Calculated properties

Task: estimate the PBEsol result for SnSi₆C (P3m1, trigonal) (at 15 GPa).
Answer: relative change in volume ΔV/V_0 -13.06 %

Task: estimate the r²SCAN result for SnCdK₂S₄ (I-42m, tetragonal) (at 1.5 GPa).
Answer: relative change in volume ΔV/V_0 -4.981 %

Q: What does r²SCAN give for ZrSc₂CaO₆ (R3, rhombohedral) (at 2.5 GPa)?
A: The relative change in volume ΔV/V_0 is -1.512 %.

Task: estimate the r²SCAN result for AuCoBa₂N (P4/mmm, tetragonal) (at 3 GPa).
Answer: relative change in volume ΔV/V_0 -4.222 %

Task: estimate the PBEsol result for Ga3BP4 (R3m) (at 5 GPa).
Answer: relative change in volume ΔV/V_0 -4.638 %

Q: What does r²SCAN give for TaNb2Au6 (R-3m) (at 2 GPa)?
A: The relative change in volume ΔV/V_0 is -0.970 %.

Task: estimate the r²SCAN+D3(BJ) result for Ga₇InSe₆S₂ (P3m1, trigonal) (at 0.5 GPa).
Answer: relative change in volume ΔV/V_0 -1.736 %

Q: What does r²SCAN give for cristobalite-type boron orthophosphate (at 4 GPa)?
A: The relative change in volume ΔV/V_0 is -5.967 %.

Task: estimate the HSE06 result for Zn₃Cd₄S₆Se (R3m, rhombohedral) (at 2 GPa).
Answer: relative change in volume ΔV/V_0 -2.979 %

Q: What does r²SCAN+D3(BJ) give for Zr₂SSeTe₂ (P3m1, trigonal) (at 0.5 GPa)?
A: The relative change in volume ΔV/V_0 is -1.708 %.

Task: estimate the r²SCAN result for B7N5P2 (I-4m2) (at 10 GPa).
Answer: relative change in volume ΔV/V_0 -3.203 %

Q: What does r²SCAN give for Sn₂AlCuO₆ (R3, rhombohedral) (at 8 GPa)?
A: The relative change in volume ΔV/V_0 is -4.049 %.

Q: What does r²SCAN give for PbCs₂F₆ (P-3m1, trigonal) (at 3 GPa)?
A: The relative change in volume ΔV/V_0 is -8.882 %.

Q: What does PBEsol give for magnesium telluride (P4₂/mnm, tetragonal) (at 2 GPa)?
A: The relative change in volume ΔV/V_0 is -5.924 %.

Task: estimate the r²SCAN result for t-zirconium(IV) oxide (at 10 GPa).
Answer: relative change in volume ΔV/V_0 -4.655 %

Q: What does r²SCAN give for AlB₂N₃ (I-4m2, tetragonal) (at 1.5 GPa)?
A: The relative change in volume ΔV/V_0 is -0.476 %.